Simulation summary

We ran LDA on Sr₂BaSiO₅ (Fmmm) (remark: doubtful: it includes the strain energy of another functional's geometry) and found that its alloy formation enthalpy from the I4/mcm parent compounds Ba₃SiO₅ and Sr₃SiO₅ is 49.72 meV/atom.